Computed values

crystal  space group  method  atomic volume [A^3/atom]
Ta5Au  Cmmm  r2SCAN+SOC  17.7
Mg3ZnS2SeTe  Pm  DFT (r2SCAN)  25.1
W7Ag  C2/m  EAM (force field)  16.3
CdB2SiO6  R-3  DFT-PBEsol  9.1